Computed values

Formula & Symmetry & Case & Method & Remark & Result \\
\hline
SiOCN (amorphous, 11 at% H, model formula Si$_{40}$O$_{40}$N$_{18}$C$_{10}$H$_{14}$) & - & reaction Si-N + HCl → Si-Cl + H-N of one molecule with one Si-N bond, single bond of length 1.72 Å chosen for a low saddle-point energy, nearest neighbours 1 O and 3 N for the attacked Si, 1 H and 2 Si for the leaving N, angles to the bond at the latter 116° and 116° & rev-vdW-DF2 on r²SCAN+rVV10 geometries & the same calculation in r2SCAN+rVV10 missed its lab check on reaction energies; the glass is a bond-switching model; the attacked bond doesn't fully break & ΔE$_{rxn}$ (vs. free molecule + empty glass, negative = favourable) -0.52 eV \\
4H-SiC & - & interstitial fluorine atom adjacent to an interstitial oxygen atom, lowest formation energy configuration for each q & hybrid DFT (HSE06) & not checked against measurements & relaxation volume of the defect with charge -1, electron chemical potential at the VBM 16.3 Å³; relaxation volume in charge state -1 with the Fermi level at the conduction band minimum 15.9 Å³; rate of change of the formation energy with equibiaxial tensile strain in (001), charge -1, Fermi level at the top of the valence band -167 meV/%; strain derivative of the defect formation energy for uniaxial stress along [100] (tensile strain positive), charge state -1, E$_{F}$ at the VBM, minimum over defect orientations -81 meV/%; max. dE_f/dε over orientations (uniaxial stress ∥ [100], tensile ε > 0, q = -1, E$_{F}$ = E$_{VBM}$) -35 meV/% \\
a free-standing (101) film of 4 cation layers cut from anatase (I41/amd) TiO2 & - & bare & one-shot HSE06 on r²SCAN+rVV10 orbitals and geometries & not checked against measurements; one-shot gaps come out too wide in this compound; the k-mesh can miss a band edge & E$_{vac}$ − E$_{CBM}$(bulk) averaged over both faces 4.38 eV \\
gaseous RhH(PF3)⁻ & - & doublet, anion of: hydrido(trifluorophosphine)rhodium & ωB97X-D3(BJ) & - & ZPVE 0.407 eV; lowest harmonic wavenumber ν̃_min 137 cm^-1; largest harmonic wavenumber 1527 cm^-1 \\
Mo(acac)2* + H* → Mo(acac)* + Hacac* on Mo(110) & - & Hacac: acetylacetone (enol), acac: acetylacetonate & harmonic transition-state theory on optB88-vdW//rev-vdW-DF2 & the same calculation in rev-vdW-DF2 missed its lab check on barriers; a lower path, on which other bonds change too, may exist; only an estimate, as no saddle converged & log10 of the forward rate coefficient in s⁻¹ per surface site at 200 °C, for unit coverages of the reactants -19.7; log10 of the forward rate coefficient in s⁻¹ per surface site at 300 °C, for unit coverages of the reactants -13.9; log10 of the forward rate coefficient in s⁻¹ per surface site at 400 °C, for unit coverages of the reactants -9.8; log10 of the reverse rate constant in s⁻¹ at 300 °C, per site at unit coverages 0.5 \\
reactant complex of the gas-phase ligand exchange MoCp(CO)2(NO) + AlCl3 → MoCl(CO)2(NO) + AlCpCl2 & - & singlet state & PBE0-D3(BJ)//ωB97X-D3(BJ) & not checked against measurements & relative enthalpy ΔH at 298 K (isolated reactants taken as zero) -72.1 kJ/mol \\
oxygen ad-atom on a free-standing MoSi$_{2}$N$_{4}$ sheet one layer thick & - & - & hybrid DFT (HSE06) & an unsure charge correction; such values missed their lab check & (−1/−2) double acceptor level above the valence band 1.67 eV; (−1/−2) double acceptor level below the conduction band 0.61 eV; defect level ε(-1/-2) with respect to the vacuum level -4.12 eV \\
cubic HfN & Fm$\bar{3}$m & interstitial tantalum atom & DFT (r2SCAN) & - & Bader charge on Ta 0.66 e; local magnetic moment on Ta 0.0 Bohr magnetons; V$_{rel}$ 29.2 Å³; d$_{min}$(Ta-N) 2.04 angstrom; d$_{min}$(Ta-Hf) 2.30 angstrom \\